## monoclinic β polymorph of Ga2O3 (C2/m) with Ga-site P doping (site fraction 4.17%, dopant density 1.6×10²¹/cm³), neutral dopant in a periodic supercell, site coordinated by 4 O, undoped r2SCAN lattice parameters, Cs site symmetry, without SOC
TASK on r2SCAN geometries results
remark: not checked against measurements; another form is close in energy, and other methods may prefer it
theoretical mean energy of the P s level in the gap (above the valence band edge): 2.85 eV
theoretical bottom of the P s level in the gap (above the valence band edge): 2.69 eV
theoretical top of the P s level in the gap (above the valence band edge): 2.90 eV
filling of the P s level in the gap: 100 %
share on P of the P s level in the gap: 35 %